{"formula": "low-density amorphous InGaZnO4 (4.75 g/cm³)", "case": "In atom (neighbours O at 2.04, 2.06, 2.13, 2.21 and 2.23 Å; nearest metal Ga at 3.13 Å), quenched, defect-free, sample ID 6", "xc": "HSE06 ΔSCF on r2SCAN geometries", "remark": "not checked against measurements; a learned potential made the glass", "ΔEB(In 3d) with respect to the pristine-film In average [eV]": -0.45}